Calculated properties

Rb2Mn2C12O12·2H2O in P21/c | r2SCAN+rVV10 | Néel temperature TN 7.2 K | mean-field ordering temperature 16 K | Weiss temperature -18 K | magnon bandwidth 1.6 meV | fastest spin-wave speed 0.94 km s⁻¹ | slowest magnon speed 0.31 km s⁻¹
BiInAg in F-43m | r2SCAN+rVV10 | intraband plasma frequency 7.33 eV | square root of the mean-square Fermi velocity 10.8 ×10⁵ m/s | figure of merit ρ0λ 10.4 ×10⁻¹⁶ Ω m²
PtNi8Co2 in C2/m | r2SCAN | formation energy from the elements 0.0 eV/atom
Pb2CeFeO6 in R3 | r2SCAN+U shifted to the HSE06 gap | ordinary refractive index at 589 nm 2.72 | nc(589 nm) 2.43
CuYSi in I41md | r2SCAN | average Bader volume of Y 15.6 Å³ | average Bader volume of Cu 18.5 Å³ | average Bader volume of Si 22.2 Å³
C4H32Ca3O26P2 in P-1 | r2SCAN+rVV10 | mean Bader charge on calcium atoms 1.68 e | mean Bader charge on hydrogen atoms 0.60 e | mean Bader charge on carbon atoms 0.81 e | mean Bader charge on phosphorus atoms 3.64 e | mean Bader charge on oxygen atoms -1.33 e
Ba2Mg12In7 in P-3 | r2SCAN | mean Bader charge on barium atoms 1.19 e | mean Bader charge on magnesium atoms 1.34 e | mean Bader charge on indium atoms -2.64 e
WCoO3F2 in Cmcm | r2SCAN+U | number of electrons in occupied 3d states per Co atom 7.1 | centre of gravity of the occupied Co 3d states with respect to the top of the valence band -2.44 eV | number of electrons in occupied 5d states per W atom 3.0 | centre of gravity of the occupied W 5d states with respect to the top of the valence band -4.78 eV | number of electrons in occupied 2p states per O atom 4.8 | centre of gravity of the occupied O 2p states with respect to the top of the valence band -3.14 eV
Hf4GeSe5 in C2/m | r2SCAN | ε′(633 nm) 6.7 | ε2 at 633 nm 11
EuCO3 in Pnma | r2SCAN | mean Bader charge on europium atoms 1.68 e | mean Bader charge on carbon atoms 2.32 e | mean Bader charge on oxygen atoms -1.33 e
Bi6GeTe10 in R-3m | r2SCAN+rVV10 | pressure derivative of the band gap -130 meV/GPa | theoretical dE_g/d ln V 3.82 eV | theoretical dE_g^dir/d ln V 3.82 eV | bulk modulus (K) 29.3 GPa
Lu2Pd2Pb in P4/mbm | r2SCAN | average Bader volume of Lu 15.0 Å³ | average Bader volume of Pd 23.6 Å³ | average Bader volume of Pb 29.2 Å³